First-principles data

According to WC, a substitutional Hf impurity at the Ta site (Hf_Ta) in lutetium tantalate (LuTaO4) [P2/c, No. 13] (substituted fraction x = 1/4) (remark: doubtful) has a net spin moment of the cell of 0.001 μB and a largest spin moment on one atom of 0.000 μB.
According to PBEsol, Al substituting for Ge (site 2 of 2) in HfZrGe2O8 [I-4] (1 in 4) has a net spin moment of the cell of 0.997 μB and a largest spin moment on one atom of 0.107 μB.
At the PW91 level, a neutral missing Sn atom (v_Sn) (site 1 of 2) in CuInSn2P4 [I-4, No. 82] (calculated in a cell of 32 atoms) (remark: doubtful) shows a net spin moment of the cell of 0.386 μB and a largest spin moment on one atom of 0.018 μB.
At the r2SCAN level, a substitutional Cu impurity at the Mg site (Cu_Mg) (site 1 of 2) in magnesium sulphide (MgS) [P6_3mc, No. 186] (substituted fraction x = 1/16) shows a net spin moment of the cell of 1 μB and a largest spin moment on one atom of 0.456 μB.
According to PBEsol, a substitutional vanadium impurity at the Ti site in titanium(IV) sulfide (TiS2) [I4_1/amd, No. 141] (substituted fraction x = 1/8) (remark: doubtful) has a net spin moment of the cell of 0.329 μB and a largest spin moment on one atom of 0.272 μB.
According to r2SCAN+rVV10, a neutral missing As atom (v_As) in AsSbSe3 [Pnma, No. 62] (calculated in a cell of 40 atoms) has a net spin moment of the cell of 0.999 μB and a largest spin moment on one atom of 0.179 μB.
At the LDA level, a neutral missing Fe atom (v_Fe) in FePO3 [R3m, No. 160] (calculated in a cell of 40 atoms) shows a net spin moment of the cell of 4 μB and a largest spin moment on one atom of 3.913 μB.
According to PBE, a neutral missing B atom (v_B) in Cr23C6-type Co23B6 (calculated in a cell of 29 atoms) (remark: doubtful) has a net spin moment of the cell of 31.65 μB.
At the PBEsol level, a neutral missing As atom (v_As) (6-fold site) in K5SnAs3 [P2_1/c, No. 14] (calculated in a cell of 36 atoms) shows a net spin moment of the cell of 1.001 μB and a largest spin moment on one atom of 0.090 μB.
According to HSEsol, a substitutional Mn impurity at the Cd site (Mn_Cd) in CdHgS2 [Cm, No. 8] (+0.8% equibiaxial strain parallel to (10-10), Mn doping level 25%) has a net spin moment of the cell of 5 μB and a largest spin moment on one atom of 4.434 μB.
According to PBE+D3(BJ), a substitutional As impurity at the Se site (As_Se) in W2S3Se [P3m1, No. 156] (substituted fraction x = 1/4) (remark: doubtful: the moment doesn't fit the electron count, so bands are partly filled on this k-mesh) has a net spin moment of the cell of 0.655 μB and a largest spin moment on one atom of 0.081 μB.
According to HSE06, a substitutional Bi impurity at the Si site (Bi_Si) in stishovite (silicon dioxide) (substituted fraction x = 1/8) (remark: doubtful) has a net spin moment of the cell of 0.000 μB and a largest spin moment on one atom of 0.000 μB.
At the PBE level, N substituting for C (site 2 of 2) in 4H-SiC [P63mc] (6.25% N) (remark: doubtful) shows a net spin moment of the cell of 0.187 μB and a largest spin moment on one atom of 0.012 μB.
According to LDA, a substitutional Ti impurity at the Bi site (Ti_Bi) in LuBi2O4Cl [P4/mmm, No. 123] (25% Ti-doped) has a net spin moment of the cell of 0.988 μB and a largest spin moment on one atom of 0.674 μB.
According to LDA, a substitutional Se impurity at the Br site (Se_Br) (site 2 of 2) in Li3Cl2Br [P3m1, No. 156] (substituted fraction x = 1/8) has a net spin moment of the cell of 1 μB and a largest spin moment on one atom of 0.459 μB.
At the r2SCAN+rVV10 level, a substitutional Bi impurity at the S site (Bi_S) (site 2 of 2) in Zn3SSeTe [P3m1, No. 156] (substituted fraction x = 1/6) shows a net spin moment of the cell of 1 μB and a largest spin moment on one atom of 0.174 μB.
According to PBE, a neutral N vacancy in w-BN [P63mc] (48-atom cell) has a net spin moment of the cell of 1 μB and a largest spin moment on one atom of 0.196 μB.
At the WC level, a neutral Na vacancy in O3-NaCoO2 [R-3m] (28-atom cell) shows a net spin moment of the cell of 0.997 μB and a largest spin moment on one atom of 0.125 μB.
According to PBEsol, a neutral Se-on-Ga antisite (next to 1 Al, 2 S and 1 Se) in a sheet of AlGa5Se3S3 (36-atom cell) has a net spin moment of the cell of 0.998 μB and a largest spin moment on one atom of 0.109 μB.
At the PBEsol level, a substitutional Al impurity at the Ti site (Al_Ti) (site 4 of 4) in titania (TiO2) [C2, No. 5] (12.5% Al-doped) shows a net spin moment of the cell of 1 μB and a largest spin moment on one atom of 0.492 μB.
At the vdW-DF-cx level, a neutral Pb vacancy (site 3 of 3) in Pb3ZrTi2O9 [P4mm] (30-atom cell) (remark: doubtful: the moment doesn't fit the electron count, so bands are partly filled on this k-mesh) shows a net spin moment of the cell of 0.956 μB and a largest spin moment on one atom of 0.141 μB.
According to PBE, a substitutional Sb impurity at the Zr site (Sb_Zr) in tetragonal zirconium dioxide (substituted fraction x = 1/8) has a net spin moment of the cell of 1 μB and a largest spin moment on one atom of 0.141 μB.
At the PBE level, a neutral missing Ge atom (v_Ge) in a sheet of GeBi2Te4 (supercell of 28 atoms at an in-plane biaxial strain of +1%) (remark: doubtful) shows a net spin moment of the cell of 0.000 μB.
According to PBEsol, neutral antisite Mg on the Al sublattice (Mg_Al) in MgCdAl4O8 [F-43m, No. 216] (calculated in a cell of 28 atoms) has a net spin moment of the cell of 0.999 μB and a largest spin moment on one atom of 0.137 μB.